{"formula": "a-In₂O₃", "case": "In atom (bonded to 5 O; 3.16 Å from the defect) at interstitial H (charge -1; as H on metal; nearest metals In at 1.8 Å, In at 1.9 Å, In at 3.2 Å, In at 3.3 Å and In at 3.4 Å)", "xc": "r2SCAN meta-GGA", "remark": "not checked against measurements; a learned potential made the glass; usually not the lowest form at this charge; includes a lasting rearrangement of the glass; without the cell's charged background, about 0.2 eV higher per unit of positive charge; with the core hole its sign may differ", "In 1s binding energy shift without final-state effects, relative to the In average in the defect-free film [eV]": 0.19, "initial-state In 1s core-level binding energy shift relative to the same atom in the defect-free structure [eV]": -0.34}
{"formula": "trimethylindium on a clean palladium (111) surface", "case": "coverage 0.95 per nm², reacted: split into InCH3 (on Pd) and 2 × CH3 (on Pd), 2 In-C bonds opened", "xc": "rev-vdW-DF2", "shortest bond length between an In atom of the adsorbate and an Pd atom of the surface [Å]": 2.60}
{"formula": "diamond cubic Si", "sg": "Fd-3m", "case": "interstitial F next to interstitial F, charge 0, C2h symmetry, local vibrational mode: the 2nd highest of 2 found about its light atoms, shared by the defect's F and F", "xc": "RPBE at r²SCAN's lattice", "remark": "further local modes may be missing", "harmonic vibrational frequency (64-site supercell, single k-point) [cm⁻¹]": 530}
{"formula": "aq. reaction yielding NH₃ + P(O)(OH)₂(OIn(OH)₂(H₂O)) from H₃PO₄ + In(OH)₂(NH₂)(H₂O)", "case": "undissociated molecules at 1 mol/L in pure water, no explicit solvent", "xc": "DLPNO-CCSD(T)/CBS//B3LYP-D4 plus ωB97M-V/SMD solvation", "remark": "checked against only a few measurements", "Δ_rG(25 °C) [kJ mol⁻¹]": -8.4}
{"formula": "reaction Mo(CH2CHCH2)Cp(CO)2(g) + 16/3 O3(g) → Mo(s) + 8 CO2(g) + 2 CO(g) + 5 H2(g)", "xc": "ωB97M(2) with measured sublimation enthalpies", "remark": "the same calculation in ωB97M-V missed its lab check", "ΔH_298K for the reaction [eV]": -42.43}
{"formula": "protolysis reaction MoF₆(g) + HN(CH₃)₂(g) → Mo(N(CH₃)₂)F₅(g) + HF(g)", "xc": "ωB97X-D3(BJ)", "length of the first reactant's molybdenum–fluorine bond undergoing reaction [Å]": 1.82, "Mayer's bond order for the reacting molybdenum-fluorine bond in the first-listed reactant": 0.97, "q_Hirshfeld(Mo) in the first reactant [e]": 1.15, "r(H-N) for the reacting bond of reactant 2 [Å]": 1.01, "MBO(H–N) for the reacting bond in the second reactant": 0.98}
{"formula": "alpha-alumina", "case": "point defect Sb(Al), net spin 0 μB at charge 0 and 1 μB at charge -1", "xc": "HISS", "remark": "such values missed their lab check", "vertical photoionization energy for electron emission from charge state -1 [eV]": 3.84, "vertical emission energy for radiative capture of a hole by the defect in charge state -1 [eV]": 5.61}
{"formula": "bcc W Σ25(430)[001] symmetrical tilt grain boundary", "xc": "GGA-PBEsol", "remark": "the same calculation in r2SCAN missed its lab check", "grain boundary energy [J/m^2]": 2.070}
{"formula": "Al-terminated θ-CuAl2(110) with a flat, clean surface", "case": "cut with its top layer 1.35 Å above the next (Al) layer, termination variant 1, 163 Å² surface cell", "xc": "LAK + Boltzmann transport", "remark": "the same calculation in r2SCAN missed its lab check on pure metals", "non-specularity 1 − p of electron scattering (0 if specular)": 0.391, "surface-scattering contribution to the resistivity–thickness product per surface, thick-film limit, averaged over current directions [μΩ cm nm]": 5.25, "dρ/d(1/t) per surface in the thick-film limit, J ∥ [001] [μΩ cm nm]": 4.20, "dρ/d(1/t) per surface in the thick-film limit, J ∥ [1-10] [μΩ cm nm]": 6.31, "fraction of drift momentum lost in electron scattering, 1 - p, before relaxation (0 if specular)": 0.430, "thickness-normalised excess resistivity Δρ·d for one surface of a thick film, 100% diffuse scattering [μΩ cm nm]": 13.44}
{"formula": "[TiO(H₃SiO₄)₂(H₂O)₃] (solvent: water)", "case": "distorted octahedral, singlet, ligand bound by 2 O, protonated at O ×6; ligand, in any protonation state: silicate", "xc": "B3LYP-D4/C-PCM with no outer waters", "O–H bond length for the most positively charged H [Å]": 0.971, "E_ZPE [kJ mol⁻¹]": 456.3, "Ti coordination number": 6}
{"formula": "a-InGaZnO₄", "case": "Ga atom (bonded to 4 O; 2.75 Å from the defect) at an O vacancy holding one H (charge +1; as H on metal; the missing O was bonded to 1 In, 1 Ga and 1 Zn; nearest metals Zn at 2.0 Å, Ga at 2.0 Å, In at 2.5 Å, Ga at 2.7 Å and Ga at 3.1 Å)", "xc": "HSE06 on r²SCAN geometries", "remark": "such values missed their lab check; a learned potential made the glass", "NQCC C_Q for Ga-71 [MHz]": -18.0}
{"formula": "Si2N2O", "sg": "Cmc21", "case": "vacancy of O next to interstitial H, charge -2, spin 1/2, about C1 symmetry, nucleus: Si with 1 O at 1.64 Å and 3 N at 1.70 to 1.74 Å, 4.66 Å from the atom with the most spin", "xc": "HSE06 hybrid DFT", "remark": "the isotropic part lacks core polarization", "isotropic ²⁹Si hyperfine parameter A_iso [MHz]": -26.4, "anisotropic ²⁹Si hyperfine constant b (A∥ = a + 2b) [MHz]": -1.79}
{"formula": "Ti2AlC", "sg": "P63/mmc", "case": "O migration by the interstitial mechanism, at the highest saddle for diffusion within the (001) plane, O next to 1 Al and 2 Ti", "xc": "r2SCAN meta-GGA", "remark": "rough, from a coarse k-mesh", "defect relaxation volume [Å^3]": 2.8}
{"formula": "isolated neutral Fe–W atom pair", "case": "lowest electronic state found, spin-unrestricted", "xc": "scalar-relativistic Hartree-Fock", "remark": "unlike r2SCAN's", "N_α − N_β at R = 1.1 Å": 0.00, "N_α − N_β at R = 1.2 Å": 0.00}
{"formula": "clean Cu₂O(111)", "case": "ordered monolayer of the carboxylic acid C13H26O2 (R-COOH → RCOO* + H*, R = dodecyl, H* on a surface anion)", "xc": "BEEF-vdW on rev-vdW-DF2 geometries", "remark": "this kind of calculation missed its lab check; a non-stoichiometric surface may be more stable; at one density or more, not every molecule is bonded to the surface; at one density or more, protons moved, so the layer isn't quite the equation's product; at one density or more, includes a rearrangement of the surface", "grafting density that minimizes the energy per molecule (candidates 3.23 and 4.84) [molecules/nm²]": 3.23}
{"formula": "thermal ALD of PtSi on Si-terminated PtSi(011) (axes b < a < c) from PtF6, then SiH4", "case": "doses: 10 Pa for 2 s then 100 Pa for 10 s, with 5 s purges", "xc": "a mean-field microkinetic model on RPBE//rev-vdW-DF2 (worse than guessing on published processes)", "remark": "this model missed its lab check; some by-products' volatility is assumed; saturation is unsure, as dense layers rebuild the surface; no growth of PtSi; that may be false, as this functional puts deposition too far uphill; not yet steady", "net Pt atom uptake per ALD cycle at 300 °C [atoms/nm²]": -0.0096, "net Si atom uptake per ALD cycle at 300 °C [atoms/nm²]": -0.0097}
{"formula": "polar orthorhombic (Pca21) HfO2 with Y on 12.5% of the cation sites and compensating vacancies on 3.12% of the O sites, with the dopants filling adjacent cation planes in turn, normal to the polar phase's c axis", "case": "stress-free, Hf28Y4O62 cell", "xc": "DFT-LDA", "remark": "not checked against measurements; a more distorted form of the stress-free polar phase is lower", "VRH bulk modulus [GPa]": 226, "Hill average of the shear modulus, μ_H [GPa]": 104}
{"formula": "initially bare monoclinic HfO2(-111), after replacing 5.3 O per nm² by 2 Cl each", "case": "removal of one surface atom as HfCl4(g), 1.31 nm² cell", "xc": "RPBE//r²SCAN+rVV10", "remark": "not checked against measurements; a rebuilt layer, which a real surface needn't reach; an upper bound", "energy of removal at the most favourable site found, using surface ligands where any are needed [eV]": -0.33}
{"formula": "Al_Hf–V_O complex at the 180° (100) domain wall in orthorhombic Pca2_1 HfO₂", "case": "with the tetragonal pattern reversed and the polar layers in register, charge +1, defect at (0, 0, 0) and (-0.25, -0.25, 0.25) of the non-polar parent's cell, 3-fold O site, one defect per 51 Å² of wall", "xc": "LDA on r²SCAN+rVV10 geometries", "remark": "not checked against measurements; the wall slides freely from some places; uncorrected for its images' field, which can attract the wall", "defect–domain-wall binding energy (positive = attractive) [eV]": 0.765}
{"formula": "a-SiO₂ (4.1 OH/nm²)", "case": "C atom (in a molecule with no bond to the surface; bonded to 2 H, O and C) of intact adsorbed EtOH, coverage 0.69 per nm²", "xc": "r²SCAN on r²SCAN+rVV10 geometries", "remark": "one small patch, and a learned potential made the glass; the surface is metastable, as it has a lower form", "Bader charge on C in the ground state [e]": 0.47, "QTAIM charge of C in the presence of the core hole, including the hole's charge [e]": -0.59, "screening electrons gained by the adsorbate with the core hole (Bader count, which overstates charge transfer)": 0.07}
{"formula": "V_O in the m-HfO₂(010)/Mo(110) stack (two Mo(110) electrodes, O excess of 5.6 nm⁻²)", "case": "1.7 Å from the electrode's outer plane at interface 2, at a site bonded to 2 Hf + 2 Mo, 9.4×10¹³ per cm²", "xc": "HSE06 hybrid DFT", "remark": "one site in one model; not checked against measurements", "E_f at the electrode's E_F (O₂ molecule reference) [eV]": 4.30, "E_scav(O), this site → interstitial in the electrode interior (negative = exothermic) [eV]": 3.79, "O transfer energy from this site to the nearer interface (negative = favourable) [eV]": 0.54}
{"formula": "gaseous NbCl5", "case": "10 Pa in 100 Pa of N2", "xc": "unimolecular rate theory on PBE0-D3(BJ)", "remark": "the same calculation in ωB97M-V missed its lab check on main-group rates", "upper-limit log10 k_tot (k_tot in s⁻¹), single-step unimolecular dissociation, all channels, 100 °C": -21.8, "upper-limit log10 k_tot (k_tot in s⁻¹), single-step unimolecular dissociation, all channels, 200 °C": -13.6, "upper-limit log10 k_tot (k_tot in s⁻¹), single-step unimolecular dissociation, all channels, 300 °C": -8.3, "upper-limit log10 k_tot (k_tot in s⁻¹), single-step unimolecular dissociation, all channels, 400 °C": -4.9, "minimum possible temperature for the overall single-step unimolecular decomposition rate to reach 0.01 s⁻¹ [°C]": 525}
{"formula": "gas-phase dissociation AlEtCl2⁺ → AlCl2⁺ + C2H5", "xc": "ωB97M-V//ωB97X-D3(BJ)", "remark": "not checked against measurements", "D(0 K) [eV]": 1.62}
{"formula": "yttrium-doped wurtzite Al₀.₆₇Sc₀.₃₃N (8.33% of cation sites)", "case": "(0001) film at -2% biaxial strain, one quasi-random Al28Sc16Y4N48 cell, single domain", "xc": "GGA-PBEsol", "remark": "not checked against measurements", "elastic constant C11 [GPa]": 272, "elastic constant C12 [GPa]": 153, "elastic constant C13 [GPa]": 130, "elastic constant C33 [GPa]": 215, "elastic constant C44 [GPa]": 76}
{"formula": "the gas-phase reaction CH3C(O)OH + SiH(NH2)3 → H2 + Si(NH2)3(OC(O)(CH3))", "case": "second reactant: a molecular model of a hydride on nitride; surface modeled: silicon nitride", "xc": "transition-state theory with Eckart tunneling on CCSD(T)//ωB97X-D3(BJ)", "remark": "not checked against measurements", "log₁₀ of the second-order rate constant (cm³ molecule⁻¹ s⁻¹) in the infinite-pressure limit at 100 °C": -26.4, "log₁₀ of the second-order rate constant (cm³ molecule⁻¹ s⁻¹) in the infinite-pressure limit at 200 °C": -24.2, "log₁₀ of the second-order rate constant (cm³ molecule⁻¹ s⁻¹) in the infinite-pressure limit at 300 °C": -22.7, "log₁₀ of the second-order rate constant (cm³ molecule⁻¹ s⁻¹) in the infinite-pressure limit at 400 °C": -21.7}
{"formula": "Ag_6 on clean β-Mo₂N(001)", "case": "unreacted with the surface", "xc": "GGA-PBEsol", "remark": "the same calculation in r2SCAN+rVV10 missed its lab check", "energy of the heaped or upright form less the flat-lying form [eV]": 0.89}
{"formula": "loss of one Sn atom from Sn(O₂CH) to give O₂CH in the gas phase", "xc": "ωB97M-V//ωB97X-D3(BJ)", "remark": "not checked against measurements; an atom's spin-orbit lowering may be too small", "bond dissociation energy D_0 [eV]": 4.15}
{"formula": "an antiparallel bilayer of HfS2 in AbC AcB stacking", "case": "under a vertical pressure of 4 GPa, sites lettered from the bottom, anions in capitals", "xc": "optB86b-vdW", "remark": "not checked against measurements", "electrostatic potential offset between vacuum plateaus (top minus bottom) [mV]": 42.7, "interlayer shear mode of rigid layers [cm⁻¹]": 22.2, "LB mode frequency (rigid-layer approximation) [cm⁻¹]": 52.1, "electrostatic potential offset Δφ of the upper layer relative to the lower (averaged over atomic positions) [mV]": 29.4}
{"formula": "Si DB with Si_2O backbonding near the Al₂O₃/Si(001) interface", "case": "0.6 Å into the Si from interface 2, the lower (001) face of Si against Al2O3, total charge 0, reaction: Si• + H2 → Si-H + H", "xc": "HSE06 hybrid DFT", "remark": "one path at one site in one model; the released atom ends up bonded, not free; this method missed its lab check", "forward energy barrier [eV]": 0.93}
{"formula": "gas-phase reaction TaCl5(SMe2) → TaCl5 + Me2S", "xc": "a collision-limit estimate on PBE0-D3(BJ)", "remark": "not checked against measurements", "upper bound on log10(k∞/s⁻¹) at 200 °C": 8.2, "upper bound on log10(k∞/s⁻¹) at 300 °C": 9.9, "upper bound on log10(k∞/s⁻¹) at 400 °C": 11.1}
{"formula": "rock salt AlN with B on 12.5% of the cation sites and Y on 12.5% of the cation sites", "case": "stress-free, one quasi-random Al36B6Y6N48 cell", "xc": "HSE06 on r²SCAN+rVV10 geometries", "remark": "this method missed its lab check", "calculated VBM–CBM gap (counting any defect levels) [eV]": 3.99}
{"formula": "β-gallium oxide", "case": "(Oᵢ–Al(Ga)) defect complex, charge 0, on the Ga site with 6 O at 1.94 to 2.07 Å and the O site with 3 Ga at 1.84 to 1.94 Å", "xc": "r2SCAN meta-GGA", "remark": "such values missed their lab check", "O 1s initial-state CLS (binding-energy scale, perfect-crystal reference) of one atom at a distance of 2.9 Å from the defect centre [eV]": -0.15, "O 1s initial-state CLS (binding-energy scale, perfect-crystal reference) of one atom at a distance of 3.1 Å from the defect centre [eV]": 0.16, "O 1s initial-state CLS (binding-energy scale, perfect-crystal reference) of one atom at a distance of 3.3 Å from the defect centre [eV]": -0.01, "initial-state O 1s core-level shift (CLS, binding-energy scale) from the perfect lattice for one atom in the shell 3.7 Å from the defect center, ranked 3rd of the shell's 3 site classes by decreasing value [eV]": -0.27, "initial-state O 1s core-level binding energy shift relative to the pristine crystal for an atom 3.7 Å from the defect center (2nd highest value among 3 inequivalent site types at that distance) [eV]": -0.13, "initial-state O 1s ΔBE referenced to the defect-free host (1 atom, distance to defect center 3.7 Å, algebraic maximum over 3 nonequivalent sites at that distance) [eV]": 0.18}